Calculated properties

* (1 0 0)-oriented monoclinic Ag8 Sn3 surface in C2/m, film thickness 4.5 Å: PET-MAD-S 1.6 (machine-learned potential) specific surface energy 0.83 J/m^2
* InGa2AsSb2 in Cm, (010) surface, 6.5 Å film: PET-OMat-S (machine-learned potential) specific surface energy 0.42 J/m^2
* (0 1 0)-oriented monoclinic Al6 As5 P1 surface in Cm, film thickness 6.0 Å: DFT (LDA) (remark: doubtful: it includes the strain energy of another functional's geometry) specific surface energy 0.97 J/m^2
* (11-20)-oriented rhombohedral La2 Li1 O6 Ta1 surface in R-3, film thickness 11.3 Å: DFT-HSE06 (remark: doubtful: it includes the strain energy of another functional's geometry) specific surface energy 0.82 J/m^2
* (11-20)-oriented trigonal Ga4 N1 P2 Sb1 surface in P3m1, film thickness 3.8 Å: DFT-HSE06 (remark: doubtful: it includes the strain energy of another functional's geometry) specific surface energy 0.15 J/m^2
* Pd4As in P-421c, (101) surface, 7.6 Å film: TM (remark: doubtful: it includes the strain energy of another functional's geometry) specific surface energy 1.82 J/m^2
* (11-20)-oriented rhombohedral Cr1 Cs1 Te2 surface in R-3m, film thickness 8.3 Å: MS0 (remark: doubtful: it includes the strain energy of another functional's geometry) specific surface energy 0.32 J/m^2
* (1 1 0)-oriented tetragonal Sc4 Y1 surface in I4/m, film thickness 15.5 Å: DFT-PBEsol specific surface energy 1.36 J/m^2
* (1 0 0)-oriented triclinic Au2 Cu13 surface in P-1, film thickness 10.7 Å: AM05 (remark: doubtful: it includes the strain energy of another functional's geometry) specific surface energy 2.14 J/m^2
* V8Ru in I4/mmm, (110) surface, 6.3 Å film: MS-PBEl (remark: doubtful: it includes the strain energy of another functional's geometry) specific surface energy 2.97 J/m^2
* (0 0 1)-oriented tetragonal Rh1 Ta1 surface in P4/nmm, film thickness 11.9 Å: SevenNet-0 (machine-learned potential) specific surface energy 2.83 J/m^2
* (1 1 0)-oriented monoclinic As2 B1 K3 surface in C2/c, film thickness 19.0 Å: r2SCAN+D3(BJ)-ATM+SOC (remark: doubtful: it includes the strain energy of another functional's geometry) specific surface energy 0.32 J/m^2
* (0 1 0)-oriented monoclinic C1 Nb1 Ti2 surface in C2/m, film thickness 10.6 Å: DFT-PBEsol specific surface energy 2.75 J/m^2
* (1 1 0)-oriented orthorhombic Ag2 Sn1 Te3 surface in Cmc21, film thickness 13.5 Å: DFT-HSE06 specific surface energy 0.22 J/m^2
* (1 1 0)-oriented cubic Al1 Ir1 Mn1 Nb1 surface in F-43m, film thickness 8.6 Å: DFT-HSE06 (remark: doubtful: it includes the strain energy of another functional's geometry) specific surface energy 1.68 J/m^2
* (10-10)-oriented trigonal Al1 In1 Pt4 Y2 surface in P-3m1, film thickness 7.7 Å: r2SCAN+SOC (remark: doubtful: it includes the strain energy of another functional's geometry) specific surface energy 1.77 J/m^2